Calculated properties

Formula, Symmetry, Case, Functional, DOS within ~0.2 eV of E_F [states/eV per atom], Average electron speed at the Fermi level [10⁵ m/s], Spin polarization around the Fermi energy [%], max. atomic spin moment m_s [μB], Energy relative to the unstrained structure [meV per atom], Half-trace of the in-plane stress tensor (compression negative) [GPa]
VCuSSe, No. 25, (001) plane strained biaxially by -0.5%, DFT-PBEsol, 0.417, 2.530, 99.73, 1.813, 0.241, -0.354